[r2SCAN] CrV3C(10-2) surface [C2/m], no spin: work function φ = 4.1 eV
[r2SCAN+rVV10] SrY2O2 [I4/mmm], (105) surface: work function φ = 3.0 eV